Calculated properties

the reaction HF* → F* + H* on Si-terminated C54-TiSi2(111) precovered with 15.4 F per nm², 1.36 nm² cell | rev-vdW-DF2 (remark: the layer has a lower arrangement that the search missed; the surface itself rearranges; counts from the reactant's rearranged layer; may include a further rebuilding of the surface) | stretched F-H bond length in the TS geometry (bond breaking) 1.24 angstrom | magnitude of the imaginary frequency at the transition state in the rigid-slab approximation 963 cm⁻¹ | net Bader charge of the adsorbate at the transition state -0.55 e | ΔZPE‡ (forward) -0.17 eV